Compound, Symmetry, System, Theory, Remark, Log10 of the vacancies per host atom needed to trap half of the N (100 °C), Log10 of the vacancies per host atom needed to trap half of the N (400 °C), Log10 of the vacancies per host atom needed to trap half of the N (800 °C)
tantalum hemicarbide (Ta2C), #164, N trapped at a vacancy of C, PBEsol on rescaled r²SCAN geometries, not checked against measurements, -40.1, -22.5, -14.3
trimolybdenum silicide (Mo3Si), #223, N trapped at a vacancy of Si, PBEsol on rescaled r²SCAN geometries, not checked against measurements, -30.0, -16.8, -10.7